First-principles data

Calculations on a surface Hf atom (bonded to 6 O, and to Br of the adsorbate; 3.1 Å below the adsorbate-free surface's top heavy atom) beside reacted SiBr4 (split into Br3Si (on O) and Br (on Hf)) on amorphous HfO2 with 6.7 OH per nm² (coverage 0.84 per nm²) with HSE06 ΔSCF on r²SCAN+rVV10 geometries (remark: its lab check passed, but had no case like this; one small patch, and a learned potential made the glass; other products may be lower; less sure for a transition metal in a compound) yield a XPS chemical shift of Hf 4f7/2 from the substrate component of 0.58 eV.